binary-encounter-Bethe (BEB) theory on Hartree-Fock orbitals with an ωB97M-V threshold gives gaseous SiHFCl (name: chlorofluorosilyl radical) (remark: not checked against measurements) a total ionisation cross section σ_ion for 70 eV electrons of 7.00 Å², a total ionisation cross section σ_ion for 100 eV electrons of 6.86 Å², a total ionisation cross section σ_ion for 200 eV electrons of 5.50 Å², a total ionisation cross section σ_ion for 500 eV electrons of 3.27 Å² and a total ionisation cross section σ_ion for 1000 eV electrons of 1.99 Å².
binary-encounter-Bethe (BEB) theory on Hartree-Fock orbitals with an ωB97M-V threshold predicts that gaseous RuBr(CO)2 (name: bromodicarbonylruthenium) (remark: not checked against measurements; Hartree-Fock's electronic state may differ from DFT's) has a total ionisation cross section σ_ion for 70 eV electrons of 13.5 Å², a total ionisation cross section σ_ion for 100 eV electrons of 13.4 Å², a total ionisation cross section σ_ion for 200 eV electrons of 11.0 Å², a total ionisation cross section σ_ion for 500 eV electrons of 6.68 Å² and a total ionisation cross section σ_ion for 1000 eV electrons of 4.11 Å².
binary-encounter-Bethe (BEB) theory on Hartree-Fock orbitals with an ωB97M-V threshold gives gaseous Zn(OSiH3) (name: (siloxo)zinc) (remark: not checked against measurements) a total ionisation cross section σ_ion for 70 eV electrons of 8.21 Å², a total ionisation cross section σ_ion for 100 eV electrons of 8.08 Å², a total ionisation cross section σ_ion for 200 eV electrons of 6.68 Å², a total ionisation cross section σ_ion for 500 eV electrons of 4.21 Å² and a total ionisation cross section σ_ion for 1000 eV electrons of 2.66 Å².
binary-encounter-Bethe (BEB) theory on Hartree-Fock orbitals with an ωB97M-V threshold gives gaseous TiCpCl3 (name: trichloro(cyclopentadienyl)titanium) (remark: not checked against measurements; Hartree-Fock's electronic state may differ from DFT's) a total ionisation cross section σ_ion for 70 eV electrons of 22.0 Å², a total ionisation cross section σ_ion for 100 eV electrons of 21.4 Å², a total ionisation cross section σ_ion for 200 eV electrons of 17.0 Å², a total ionisation cross section σ_ion for 500 eV electrons of 9.93 Å² and a total ionisation cross section σ_ion for 1000 eV electrons of 6.02 Å².
binary-encounter-Bethe (BEB) theory on Hartree-Fock orbitals with an ωB97M-V threshold predicts that gaseous AcOtBu (name: tert-butyl acetate) (remark: not checked against measurements) has a total ionisation cross section σ_ion for 70 eV electrons of 16.9 Å², a total ionisation cross section σ_ion for 100 eV electrons of 16.9 Å², a total ionisation cross section σ_ion for 200 eV electrons of 13.9 Å², a total ionisation cross section σ_ion for 500 eV electrons of 8.35 Å² and a total ionisation cross section σ_ion for 1000 eV electrons of 5.11 Å².
binary-encounter-Bethe (BEB) theory on Hartree-Fock orbitals with an ωB97M-V threshold gives gaseous Pt(CO)3 (name: tricarbonylplatinum) (remark: not checked against measurements; Hartree-Fock's electronic state may differ from DFT's) a total ionisation cross section σ_ion for 70 eV electrons of 13.1 Å², a total ionisation cross section σ_ion for 100 eV electrons of 13.3 Å², a total ionisation cross section σ_ion for 200 eV electrons of 11.3 Å², a total ionisation cross section σ_ion for 500 eV electrons of 7.06 Å² and a total ionisation cross section σ_ion for 1000 eV electrons of 4.39 Å².
binary-encounter-Bethe (BEB) theory on Hartree-Fock orbitals with an ωB97M-V threshold gives gaseous GaMe(CF3) (name: methyl(trifluoromethyl)gallium) (remark: not checked against measurements) a total ionisation cross section σ_ion for 70 eV electrons of 9.56 Å², a total ionisation cross section σ_ion for 100 eV electrons of 9.89 Å², a total ionisation cross section σ_ion for 200 eV electrons of 8.70 Å², a total ionisation cross section σ_ion for 500 eV electrons of 5.68 Å² and a total ionisation cross section σ_ion for 1000 eV electrons of 3.63 Å².
binary-encounter-Bethe (BEB) theory on Hartree-Fock orbitals with an ωB97M-V threshold gives gaseous Ag(OH) (name: hydroxosilver) (remark: not checked against measurements; Hartree-Fock's electronic state may differ from DFT's) a total ionisation cross section σ_ion for 70 eV electrons of 7.30 Å², a total ionisation cross section σ_ion for 100 eV electrons of 7.40 Å², a total ionisation cross section σ_ion for 200 eV electrons of 6.36 Å², a total ionisation cross section σ_ion for 500 eV electrons of 4.03 Å² and a total ionisation cross section σ_ion for 1000 eV electrons of 2.52 Å².
binary-encounter-Bethe (BEB) theory on Hartree-Fock orbitals with an ωB97M-V threshold predicts that gaseous IrO(OH)2 (name: dihydroxooxoiridium) (remark: not checked against measurements; Hartree-Fock's electronic state may differ from DFT's) has a total ionisation cross section σ_ion for 70 eV electrons of 9.11 Å², a total ionisation cross section σ_ion for 100 eV electrons of 9.37 Å², a total ionisation cross section σ_ion for 200 eV electrons of 8.10 Å², a total ionisation cross section σ_ion for 500 eV electrons of 5.11 Å² and a total ionisation cross section σ_ion for 1000 eV electrons of 3.19 Å².
binary-encounter-Bethe (BEB) theory on Hartree-Fock orbitals with an ωB97M-V threshold gives gaseous WO2(NEtMe)2 (name: bis(ethylmethylamido)dioxotungsten) (remark: not checked against measurements; Hartree-Fock's electronic state may differ from DFT's) a total ionisation cross section σ_ion for 70 eV electrons of 25.5 Å², a total ionisation cross section σ_ion for 100 eV electrons of 25.5 Å², a total ionisation cross section σ_ion for 200 eV electrons of 20.9 Å², a total ionisation cross section σ_ion for 500 eV electrons of 12.6 Å² and a total ionisation cross section σ_ion for 1000 eV electrons of 7.70 Å².
binary-encounter-Bethe (BEB) theory on Hartree-Fock orbitals with an ωB97M-V threshold gives gaseous SbH2I (name: dihydridoiodoantimony) (remark: not checked against measurements) a total ionisation cross section σ_ion for 70 eV electrons of 10.7 Å², a total ionisation cross section σ_ion for 100 eV electrons of 9.65 Å², a total ionisation cross section σ_ion for 200 eV electrons of 6.89 Å², a total ionisation cross section σ_ion for 500 eV electrons of 3.73 Å² and a total ionisation cross section σ_ion for 1000 eV electrons of 2.18 Å².
binary-encounter-Bethe (BEB) theory on Hartree-Fock orbitals with an ωB97M-V threshold predicts that gaseous SiHI2 (name: diiodosilyl radical) (remark: not checked against measurements) has a total ionisation cross section σ_ion for 70 eV electrons of 13.8 Å², a total ionisation cross section σ_ion for 100 eV electrons of 12.5 Å², a total ionisation cross section σ_ion for 200 eV electrons of 8.99 Å², a total ionisation cross section σ_ion for 500 eV electrons of 4.88 Å² and a total ionisation cross section σ_ion for 1000 eV electrons of 2.87 Å².